Calculations on an O atom (bonded to 1 In, 1 Ga and 1 Zn; 3.44 Å from the defect) at an O vacancy holding one H (charge +1; as H on metal; the missing O was bonded to 2 Ga and 2 Zn; nearest metals Ga at 1.8 Å, Ga at 1.9 Å, Zn at 2.6 Å, Zn at 3.3 Å and Zn at 3.6 Å) in amorphous InGaZnO4 of low density (5.24 g/cm³) with r²SCAN (remark: such values missed their lab check; a learned potential made the glass) yield a ¹⁷O quadrupole coupling C_Q (eQV_zz/h) of 4.31 MHz and an electric field gradient asymmetry parameter of 0.27.